First-principles data

When planar-constrained hexagonal h-AlN with 4.17% of the cations replaced by Cr (σ = 0, single SQS configuration, Al46Cr2N48) is calculated with r2SCAN+rVV10 (remark: not checked against measurements), the total energy difference with respect to the wurtzite phase is 180.0 meV per formula unit.
When gaseous NbO2Cl (name: chlorodioxoniobium) is calculated with ωB97X-D3(BJ), the niobium–oxygen distance (centre to ligand) is 1.697 Å, the d(Nb–Cl) is 2.332 Å, the Cl–Nb–O valence angle is 116 deg and the ∠O–Nb–O is 107 deg.